Simulation summary

| Crystal | Symmetry | Case | Theory | Cutoff frequency for 50% of the phonon heat transport [cm^-1] | Cutoff frequency for 90% of the phonon heat transport [cm^-1] |
|---|---|---|---|---|---|
| LiB<sub>6</sub>C | Amm2, no. 38 | 300 K | r²SCAN | 144 | 352 |
| Ta2O5 | Pmmn | at 600 K | r²SCAN | 98 | 376 |
| CdGaON | Pca2<sub>1</sub>, no. 29 | 300 K | r²SCAN | 54 | 172 |
| TcO3F | P21/c | at 300 K | r2SCAN+rVV10 | 43 | 216 |
| Sr2FeO3 | Immm | at 300 K | r2SCAN+U | 78 | 215 |
| AgZnGaF<sub>6</sub> | P-31c, no. 163 | 300 K | r²SCAN | 45 | 210 |
| Fe(PO4)F | C2/c | at 300 K | r2SCAN+U | 69 | 221 |
| In<sub>2</sub>GaVO<sub>6</sub> | R3, no. 146 | 600 K | r2SCAN+U | 67 | 162 |